Simulation summary

In-Ga-O in the amorphous phase (In:Ga at. ratio 1:5), Ga atom (neighbours O at 1.83, 1.90, 2.12 and 2.24 Å; H at 1.58 Å; nearest metal Ga at 2.88 Å; 1.58 Å from the defect) at an O vacancy holding two H (charge +2; as one H on metal and a hydroxyl; the missing O was bonded to 3 Ga; nearest metals Ga at 1.9 Å, Ga at 2.2 Å, Ga at 2.3 Å, In at 3.5 Å and Ga at 3.7 Å) / HSE06 ΔSCF on r²SCAN geometries (remark: not checked against measurements; a learned potential made the glass; without the cell's charged background, about 0.2 eV higher per unit of positive charge) / Ga 2p core-level binding energy shift relative to the Ga average in the defect-free film: 0.17 eV